Calculated properties

HSE06 (partly with r2SCAN force constants) + T-matrix and Boltzmann transport predicts that a substitutional Fe impurity at the Ga site (FeGa) in ZnInGaO$_4$ (IGZO) (space group R3m, rhombohedral) (ordered host lattice, charge-neutral defect with 5 unpaired electron spins, N$_{defect}$ = 1 x 10^20 cm^-3) (remark: the same calculation in r2SCAN missed its lab check; leaves out scattering by the defect's spin or reorientation; the real, disordered material conducts heat much less well) has a lattice thermal conductivity at 300 K (perpendicular to c) of 28.1 W/(m K) and a lattice thermal conductivity at 300 K (along c) of 19.6 W/(m K).
r2SCAN ΔSCF on r2SCAN+rVV10 geometries gives an N atom (in C3H9HfNO; bonded to 2 C and Hf) of the adsorbed product of the step (O)2Hf(NEtMe)2* + H2O → (O)2Hf(NEtMe)(OH)* + HNEtMe (earlier: Hf(NEtMe)4 binds at O-H and loses NEtMe as HNEtMe, then the grafted group loses NEtMe as HNEtMe to another O-H) on amorphous SiO$_2$ surface with OH at an areal density of 4.1 nm⁻² (θ = 0.69 nm⁻²) (remark: its lab check passed, but had no case like this; one small patch, and a learned potential made the glass; the surface is metastable, as it has a lower form; the product may have lower forms) a core-level N 1s binding energy (from the vacuum level of the adsorbate-free surface, calibrated to one measured line) of 403.38 eV.